{"compound": "Ba4Bi7Sb", "space_group": "P2/m, monoclinic", "method": "rev-vdW-DF2", "remark": "doubtful: it includes the strain energy of another functional's geometry", "energy of mixing from BaBi2 and BaSb2 in the Fd-3m structure [meV/atom]": 1.265}